We ran GLLB-SC on rhombohedral CsO$_3$Cl (R3m, no. 160) (-0.75% biaxial strain parallel to (11$\bar{2}$0)) and found that its calculated lowest direct band-gap energy E$_{dir}$ is 8.270 eV.
We ran DFT (LDA) on Al2AsSb (P3m1) and found that its calculated lowest direct band-gap energy E$_{dir}$ is 0.313 eV.